r2SCAN+rVV10 run on BaAg2InTe4 (I-42m, No. 121) finished: CIELAB lightness L* = 63, a* coordinate in CIELAB color space = 0.00, b* (CIELAB color) = -3, chroma C* = 3
r2SCAN meta-GGA run on CaY3Ru2 (P4/mmm, No. 123) finished: density of states at the Fermi energy = 0.59 per eV per atom
r2SCAN+rVV10 run on C12H6N4O2S (P-1) finished: n(N 2p) per atom summed over filled states = 3.6, occupied N 2p band center relative to the valence band maximum = -3.44 eV, n(S 3p) per atom summed over filled states = 1.5, occupied S 3p band center relative to the valence band maximum = -7.49 eV
r2SCAN meta-GGA run on Sc2Co3Sn (P63/mmc) finished: imaginary part of the dielectric constant due to interband transitions at 3 eV = 12, imaginary part of the dielectric constant due to interband transitions at 5 eV = 7.8
r2SCAN meta-GGA run on Sc3ZnC4 (Immm, No. 71) finished: elastic constant C11 = 282 GPa, elastic constant C12 = 82.0 GPa, elastic constant C13 = 81.5 GPa, elastic constant C22 = 389 GPa, elastic constant C23 = 51.4 GPa, elastic constant C33 = 334 GPa
r2SCAN+rVV10 run on PdPtBi4 (P4/mmm, No. 123) finished: D(E_F) with spin-orbit interaction = 0.35 per eV per atom
r2SCAN+U run on NiSn2F6 (C2/c, No. 15) finished: mean atomic volume = 16 Å³/atom
r2SCAN meta-GGA run on Sc4Mn2Zn3C3 (C2/c, No. 15) finished: density of states at the Fermi energy = 0.27 per eV per atom
GW (G0W0 from r2SCAN) run on monoclinic LaTaO4 (P21/c, No. 14) finished: calculated VBM–CBM gap = 5.5 eV
r2SCAN meta-GGA run on CaCu6Ga2 (P4/mmm, No. 123) finished: imaginary part of the dielectric constant due to interband transitions at 3 eV = 5.8, imaginary part of the dielectric constant due to interband transitions at 5 eV = 5.6
r2SCAN meta-GGA run on La2RhIn (Pnma, No. 62) finished: n(La 5d) per atom summed over filled states = 2.1, band center ε_5d − E_F of occupied La states = -1.90 eV, n(La 4f) per atom summed over filled states = 0.2, band center ε_4f − E_F of occupied La states = -1.75 eV, n(Rh 4d) per atom summed over filled states = 8.3, band center ε_4d − E_F of occupied Rh states = -2.57 eV
r2SCAN meta-GGA run on Sr2Cu3ZnGe4 (P-4m2, No. 115) finished: magnitude of e²qQ/h at the Zn site = 4.09 MHz, highest Zn NQR frequency = 1.23 MHz
r2SCAN meta-GGA run on La2Ru (Pnma, No. 62) finished: elastic constant C11 = 67.5 GPa, elastic constant C12 = 32.2 GPa, elastic constant C13 = 43.6 GPa, elastic constant C22 = 64.5 GPa, elastic constant C23 = 37.6 GPa, elastic constant C33 = 67.4 GPa
r2SCAN+U+rVV10 run on K2MoBr4Cl2 (C2/m, No. 12) finished: mean atomic volume = 29 Å³/atom
r2SCAN meta-GGA run on BaMgBe2(BO3)2F2 (P-3c1) finished: energy above the convex hull = 0.0 meV per atom, E_coh = 6.21 eV/atom, theoretical density = 3.97 g cm⁻³
r2SCAN meta-GGA run on MgTiAl2 (P4/mmm, No. 123) finished: average interband contribution to Im(ε) in the 800–2500 nm range = 37
r2SCAN+rVV10 run on BaAuPuTe3 (Cmcm, No. 63) finished: n(Ba 5p) per atom summed over filled states = 6.0, occupied Ba 5p band center relative to the valence band maximum = -14.02 eV, n(Au 5d) per atom summed over filled states = 9.8, occupied Au 5d band center relative to the valence band maximum = -4.50 eV, n(Pu 6d) per atom summed over filled states = 2.3, n(Pu 5f) per atom summed over filled states = 5.4
r2SCAN meta-GGA run on CaYPt4Si4 (P4mm) finished: spectral position of the reflectivity minimum = 440 nm, R at the reflectance dip = 33 %
r2SCAN meta-GGA run on CaMg3Zn3 (P63/m, No. 176) finished: unscreened intraband plasma energy = 4.34 eV, unscreened plasma energy (minimum over polarisation directions) = 4.14 eV, energy of the lowest plasmon mode = 11.80 eV, −ε_1/ε_2 at 633 nm = 1.1, α_s (opaque sample) = 23 %, light transmittance τ_v of a 10 nm layer = 20 %
r2SCAN+U run on Bi4Mn6O19 (I23, No. 197) finished: magnetic moment per atom = 0.6 μB/atom
r2SCAN meta-GGA run on Ba2Ir3PdSb4 (P-4m2, No. 115) finished: formation enthalpy = -0.7 eV/atom
r2SCAN+rVV10 run on C4H12GaNO (P21/c) finished: electron density-of-states effective mass = 0.81 m0, effective density of states for electrons at room temperature = 1.8e+19 cm^-3, energy offset of the second conduction band from the first = 0.63 eV, hole DOS mass m_dh = 26 m0, effective density of states in the valence band at room temperature = 3.4e+21 cm^-3, energy separation between the two highest valence bands = 0.00 eV
r2SCAN meta-GGA run on SrCa8 (I4/mmm, No. 139) finished: elastic constant C11 = 33.2 GPa, elastic constant C12 = 3.0 GPa, elastic constant C13 = 15.0 GPa, elastic constant C33 = 21.4 GPa, elastic constant C44 = 15.9 GPa, elastic constant C66 = 3.9 GPa
r2SCAN meta-GGA run on C14 Laves phase CsNa2 (P63/mmc) finished: ε_1 at 633 nm = -4.9, imaginary permittivity ε″ at 633 nm = 2.0
r2SCAN meta-GGA run on ScAg2Sn (P4/mmm, No. 123) finished: shear modulus G = 35.2 GPa, Young's modulus E = 93.0 GPa, Poisson's ratio = 0.32, theoretical density = 7.92 g cm⁻³, hydrostatic bulk modulus = 86.2 GPa, universal anisotropy factor A_U = 0.31
r2SCAN meta-GGA run on La2Pd21Si6 (Fm-3m) finished: abs. cross section per particle volume (small sphere in water, 400–700 nm) = 17 μm²/μm³, abs. cross section per particle volume (small sphere in water, 700–1350 nm) = 4.7 μm²/μm³
r2SCAN meta-GGA run on Ni6ZnGa (P4/mmm, No. 123) finished: zinc electric field gradient (V_zz) = 0.30 ×10²¹ V/m², Zn-site field-gradient asymmetry parameter = 0.00, magnitude of e²qQ/h at the Zn site = 0.875 MHz, highest Zn NQR frequency = 0.263 MHz, gallium electric field gradient (V_zz) = -0.28 ×10²¹ V/m², Ga-site field-gradient asymmetry parameter = 0.00
r2SCAN+rVV10 run on C3H4CdIN3S (P21/c, No. 14) finished: Pugh's ratio B/G = 2.15, longitudinal speed of sound = 2.57 km s⁻¹, shear-wave speed c_s = 1.38 km s⁻¹, Debye sound velocity v_D = 1.54 km s⁻¹, Debye temperature = 185 K, glass limit of κ_lat = 0.48 W/m·K
r2SCAN meta-GGA run on TlCu6O8Br (Fm-3m) finished: saturation magnetization = 0.12 T, Fermi-level spin polarization = 77 %
HSE06 hybrid DFT run on CuCoCrO4 (P4122, No. 91) finished: magnitude of the largest Cr magnetic moment within atomic spheres = 2.45 Bohr magnetons, magnitude of the largest Co magnetic moment within atomic spheres = 2.45 Bohr magnetons, magnitude of the largest Cu magnetic moment within atomic spheres = 1.03 Bohr magnetons, magnitude of the largest O magnetic moment within atomic spheres = 0.23 Bohr magnetons
r2SCAN+U run on TlMo(AsO4)2 (P-1) finished: magnetic moment per atom = 0.1 μB/atom
r2SCAN+U run on SrV2O4 (Pmmn, No. 59) finished: avg. Bader vol. (Sr) = 18.1 Å3, avg. Bader vol. (V) = 7.9 Å3, avg. Bader vol. (O) = 14.1 Å3